Simulation summary

Formula  Space group  System  Method  Result
CuGe12Si16P3  P1  -  the study of doping limits (r2SCAN, against HSE06's band edges)  n-type doping limit (E_CBM − EF) 1.09 eV; p-type doping limit above the VBM 0.38 eV; lesser of the p-type doping limit above EV and the n-type doping limit below EC 0.38 eV
cubic La4As3H3  I-43d  -  r2SCAN+rVV10  formation energy per atom -1.23 eV per atom
rhombohedral Cd2TeS  R3m  -  r²SCAN  shear modulus of elasticity 15 GPa; E 41 GPa
Mo7S13  Pmn21  -  r2SCAN+D4  total magnetic moment per atom 0.00 μB/atom
rhombohedral RaGeO3  R-3m  -  r²SCAN  volume 13.7 Å^3/atom
hexagonal Mg2Ni12P7  P-6  (12-31) face  RPBE  DFT (RPBE) adsorption energy for C* 2.80 eV; DFT (RPBE) adsorption energy for O* -0.28 eV; RPBE adsorption energy difference E_ads(C) − E_ads(O) 3.08 eV
rhombohedral TlRhS2  R-3m  -  r2SCAN+rVV10  bulk elastic modulus 78 GPa
Y2IrO6  P42/mnm  -  r²SCAN  bulk elastic modulus 169 GPa
Mg8Hg23TcSe32  P-42m  -  r2SCAN+rVV10  volume 28.2 Å^3/atom
trigonal Pt2Cu  P-3m1  -  r²SCAN  mass density 17.69 g/cm3; cohesive energy of the solid 5.21 eV per atom; total DOS at the Fermi energy 0.979 per eV per atom
rhombohedral RbBe2Al7V2O18  R-3m  -  r²SCAN  volume 10.7 Å^3/atom
NaZr2N3  Immm  -  r²SCAN  total magnetic moment per atom 0.00 μB/atom